Calculated properties

Q: What does r2SCAN+rVV10 give for VFeRbO4 (I-4)?
A: The volume is 18 Å³ per atom.

Q: What does PBE give for CoCrB (Ima2)?
A: The volume is 9 Å³ per atom.

Q: What does r²SCAN give for IrMnHf2 (P4/mmm)?
A: The volume is 16 Å³ per atom.

Task: estimate the r²SCAN result for CuLa3O6 (P2/m) (spin polarization neglected).
Answer: volume 15 Å³ per atom

Q: What does r2SCAN+U give for VCsF3 (P6_3/mmc)?
A: The volume is 18 Å³ per atom.

Task: estimate the r²SCAN result for Ga2BaGe2 (Cmcm).
Answer: volume 24 Å³ per atom

Task: estimate the r²SCAN result for Tl3Mg5Tm (Amm2).
Answer: volume 24 Å³ per atom

Q: What does r²SCAN give for CoCr4VS8 (P2/m)?
A: The volume is 17 Å³ per atom.

Task: estimate the r²SCAN result for Pt5Zr2HfSc2 (Cmcm).
Answer: volume 19 Å³ per atom

Q: What does r²SCAN give for Li5AuO4 (Fddd)?
A: The volume is 10 Å³ per atom.

Q: What does PBE give for FeLiS2 (I-42d)?
A: The volume is 20 Å³ per atom.

Q: What does r2SCANh give for TaTiO4 (C2/m)?
A: The volume is 11 Å³ per atom.

Task: estimate the r2SCAN+rVV10 result for FeMnLiO4 (Imma).
Answer: volume 9 Å³ per atom

Task: estimate the PBE result for Ni3Si3Se2S (Pmn2_1).
Answer: volume 16 Å³ per atom

Q: What does r2SCAN+U+rVV10 give for Cs2FeCl4 (Imma)?
A: The volume is 31 Å³ per atom.

Q: What does PBE give for YF (yttrium monofluoride) (P-3m1)?
A: The volume is 20 Å³ per atom.